4H-SiC, (Mg_Si–Si_C) defect complex, 4H polytype, charge +1, spin 1/2, on the hexagonal site of Si and the quasi-cubic site of C, about Cs symmetry, nucleus: Si with 3 C at 1.87 to 1.90 Å and 1 Si at 2.30 Å, 2.3 Å from the atom with the most spin | PBEsol on HSE06 geometries (remark: this charge is never the stable one; the isotropic part lacks core polarization) | ²⁹Si isotropic hf coupling (Axx + Ayy + Azz)/3 7.57 MHz | ²⁹Si anisotropic hyperfine parameter b (with A∥ = a + 2b) 0.34 MHz